Simulation summary

| crystal | system | theory | remark | magnitude of the in-plane cation–anion polar displacement at the film center [Å] | relative cation–anion displacement at the centre of the film (positive for cations shifted towards the positive surface) [Å] |
|---|---|---|---|---|---|
| freestanding Hf0.5Zr0.5O2 membrane with (111) faces and 5 cation layers, derived from the centrosymmetric Pbcn polymorph | indexed on a 4.9 × 5.7 × 5.2 Å cell, Hf and Zr in alternate planes, at -1.5% biaxial strain, bare | r2SCAN+rVV10 | not checked against measurements; it may have no barrier to the lower form; only metastable | 0.046 | 0.001 |